Crystal	Symmetry	Method	Remark	Formation energy from the elements [eV per atom]	observed
La2Pd	R-3m	DFT (LDA)	doubtful: it includes the strain energy of another functional's geometry	-0.4	-
Cd5Zn2Se3Te4	R3m	PET-OMAD-S (machine-learned potential)	-	-0.5	-
ordered Hf0.5Ti0.5NbSeTe3	P1	PET-OMat-S (machine-learned potential)	doubtful: it includes the strain energy of another functional's geometry	-0.7	-
MgPb5Se6	R32	DFT (LDA)	-	-0.5	-
In4Ga2Se5S	P3m1	DFT (LDA)	doubtful: it includes the strain energy of another functional's geometry	-0.5	-
C5H5Br3GaN	P21/c	DFT (LDA)	doubtful: it includes the strain energy of another functional's geometry	-0.4	-
MgNi2Si3	I4/mmm	DFT-r2SCAN	-	-0.3	-
MnAu3In	P21/m	r2SCAN+rVV10	doubtful: it includes the strain energy of another functional's geometry	-0.3	-
IrAsO2F6	Cmmm	MS1	doubtful: it includes the strain energy of another functional's geometry	-1.1	-
Sr2MgIn3	Cm	r2SCAN+rVV10	-	-0.5	-
Zr2WGe6	C222	PET-OMat-S (machine-learned potential)	-	-0.3	-
TiMoCN	P4/mmm	DFT-PBEsol	-	-0.8	-
Zr4AgC2Bi	P-6m2	DFT-PBEsol	-	-0.6	-
TaCoS5	Cmcm	rVV10	-	-0.7	-
PtNb2S6	C2/m	DFT (LDA)	doubtful: it includes the strain energy of another functional's geometry	-1.0	-
LaLu3As4	Cmmm	AM05	doubtful: it includes the strain energy of another functional's geometry	-1.5	-
Pb2CdSeTe2	I4/mmm	AM05	doubtful: it includes the strain energy of another functional's geometry	-0.3	-
cubic PbZrO3	Pm-3m	RPA@r2SCAN	-	-2.6	-
BaLiBi	P63/mmc	MACE-MPA-0 (machine-learned potential)	-	-0.8	-
Ge2Si3C2	R3m	DFT-r2SCAN	-	0.4	-
CaPt2ZnGe	P4/nmm	DFT-PBEsol	-	-0.8	-
ordered Ba5N2Se0.5S1.5	P1	PET-OMAD-S (machine-learned potential)	-	-1.1	-
Hf4NbC5	I4/m	RPA@r2SCAN	-	-1.0	-
ordered K1.5Rb1.5H2Br	C2	vdW-DF2	-	-0.9	-
manganese(II) sulfate	C2/c	DFT-PBEsol	not the ground state	-1.4	MnSO4 (Cmcm): formation enthalpy -254.6 kcal/mol (298 K, evaluated from literature data)
Mg2ZnAl	P63/mmc	DFT (LDA)	-	0.0	-
TiMnPtIn	F-43m	WC	doubtful: it includes the strain energy of another functional's geometry	-0.3	-
Nb2Ni7	C2/m	DFT-r2SCAN	-	-0.2	-
Y2Pt	Pnma	TPSS	doubtful: it includes the strain energy of another functional's geometry	-0.9	-
V3CAs	Cmcm	r2SCAN+SOC	-	-0.6	-
Pt2CuAl4	C2/m	PET-OMat-S (machine-learned potential)	-	-0.6	-
BaNiGe2	Cmcm	DFT-PBEsol	-	-0.5	-